First-principles data

compound	symmetry	case	functional	remark	result	measured
ScPt<sub>2</sub>Si<sub>2</sub> (100) surface	P4/nmm, tetragonal	7.7 Å film	HSE06	-	calculated band gap E<sub>g</sub> 0.00 eV	-
Hg3HfS2Cl6	P21/c	I substituting for Cl (site 2 of 3), 1 in 24	PBEsol	-	a 6.917 angstrom; length of lattice vector b 7.500 angstrom; lattice constant c 12.94 angstrom; mean distance between the dopant and the closest atom 2.895 angstrom; change in average atomic volume 1.179 %	-
ilmenite lithium niobate	-	-	vdW-DF-cx	-	calculated largest energy gap near the Fermi level 3.920 eV; calculated HOMO-LUMO gap 3.920 eV	LiNbO3 (R3c): band gap = 4.0 eV (approximate)
Ta<sub>4</sub>Ir<sub>4</sub>Al<sub>7</sub>Pb	Fmm2, orthorhombic	close pair	MS-B86bl	-	average DOS within approximately ±0.4 eV of the Fermi level 0.352 states/eV per atom	-
Mg<sub>2</sub>Pt<sub>4</sub>AlSi<sub>3</sub>	P-4m2, tetragonal	neutral Al-on-Mg antisite, 40-atom cell, from the pure elements	PBEsol	-	defect formation enthalpy ΔH<sub>f</sub> 0.96 eV	-
RuPt<sub>8</sub>	I4/mmm, tetragonal	-	PBEsol	doubtful: the cells may be in different spin or electronic states, so their differences needn't come from the stated change	cell volume per atom 14.8 Å³ per atom	-
Mg2La3In4	C2/m	neutral Mg-on-In antisite (3-fold site), 36-atom cell	PBEsol	-	average DOS within approximately ±0.4 eV of the Fermi level 0.717 states/eV per atom	-
FeAuSb<sub>4</sub> (010) surface	P2<sub>1</sub>/c, monoclinic	6.4 Å film	MACE-MPA-0 (machine-learned potential)	doubtful	surface energy 0.45 J/m²	-
CaCu<sub>2</sub>Si	R-3m, rhombohedral	-	LDA	-	average DOS within approximately ±0.2 eV of the Fermi level 0.337 states/eV per atom; average v<sub>F</sub> 6.885 10⁵ m/s; VRH shear modulus G 44.96 GPa; VRH Young's modulus 113.5 GPa; C11 216.3 GPa; C12 60.75 GPa	-
Pb<sub>4</sub>S<sub>2</sub>TeSe	-	two-dimensional crystal	SevenNet-l3i5 (machine-learned potential)	-	alloy formation energy referenced to the corresponding Pb<sub>2</sub>SSe and Pb<sub>2</sub>STe sheets -1.104 meV atom⁻¹	-
RhTe6Cl3	R-3c	neutral Te vacancy, 40-atom cell, from the pure elements	r²SCAN+rVV10	-	defect formation enthalpy ΔH<sub>f</sub> 1.28 eV	-
CrRu<sub>5</sub>Si<sub>4</sub> (101) surface	P4/mmm, tetragonal	8.5 Å film	r2SCAN	not the ground state; doubtful	average DOS within approximately ±0.2 eV of the Fermi level 0.531 states/eV per atom; electron spin polarization in an energy window around E<sub>F</sub> 19.85 %; max. atomic spin moment m<sub>s</sub> 3.105 μB	-
η-carbide-type Ti<sub>3</sub>Cu<sub>3</sub>O	-	-	HSE03	doubtful: the average over energy may be far from the value at the Fermi level itself, and can even change the other way	average DOS within approximately ±0.4 eV of the Fermi level 0.676 states/eV per atom	-
NbS	P3m1	Mo substituting for Nb, 1 in 18	r2SCAN	-	average DOS within approximately ±0.4 eV of the Fermi level 0.578 states/eV per atom	-
KSbSSe	Cm, monoclinic	-	PBEsol	-	CBM effective mass 0.21 m0	-
Zr2TaSiC4	P3m1	Ga substituting for Si, 1 in 4	HSE06	-	average DOS within approximately ±0.4 eV of the Fermi level 0.267 states/eV per atom	-
CsTeSe<sub>3</sub>	P2<sub>1</sub>/c, monoclinic	-	HSE06	-	calculated E<sub>g</sub>^dir 1.815 eV	-
bismuth ferrite	R-3c, rhombohedral	-	HSE06	doubtful: it includes the strain energy of another functional's geometry	heat of formation -1.34 eV atom⁻¹	-
CoTeBr	C2/m, monoclinic	two-dimensional crystal, 2 layers	rVV10	-	cleavage energy E<sub>cl</sub> 0.42 J/m²	-
Ba<sub>4</sub>HfO<sub>6</sub>	R-3c, rhombohedral	La substitutional on Ba (6-fold site), 1 in 16	OFR2	-	max. atomic spin moment m<sub>s</sub> 0.048 μB	-
HfTaV<sub>2</sub>S<sub>8</sub>	P2/m, monoclinic	two-dimensional crystal, 2 layers	rev-vdW-DF2	-	cleavage energy E<sub>cl</sub> 0.41 J/m²	-
Y<sub>9</sub>In<sub>3</sub>O<sub>2</sub>	P-3m1, trigonal	Cd substitutional on In (site 1 of 2), 1 in 6	LDA	doubtful: it includes the strain energy of another functional's geometry	substitution energy E<sub>sub</sub> 0.61 eV	-
ScAl5N6	P3m1	Ge substituting for Al (site 1 of 5), 1 in 20	HSE06	-	a 3.155 angstrom; lattice constant c 15.40 angstrom; average nearest-neighbor distance at the 4-coordinate dopant site 1.882 angstrom; change in average atomic volume 0.649 %	-
V<sub>3</sub>Mo<sub>2</sub> (11-20) surface	R-3m, rhombohedral	8.5 Å film	MS-B86bl	doubtful: it includes the strain energy of another functional's geometry	surface energy 2.84 J/m²	-